Calculated properties

PBEsol on HSE06 geometries run on β-Ga2O3 in C2/m, No. 12, Ge_Ga–Ti_Ga, S = 1/2 center of charge +1 and roughly C1 symmetry, on one Ga site coordinated by 4 O at 1.84 Å on average and another by 6 O at 2.00 Å on average finished: spin population summed over all Ga atoms = 0.11 electrons, spin population summed over all Ge atoms = 0.00 electrons, spin population summed over all O atoms = 0.17 electrons, spin population summed over all Ti atoms = 0.71 electrons